Calculations on BeZnSi2As4 (I-4) with r²SCAN yield a V/N of 20.2 Å^3/atom.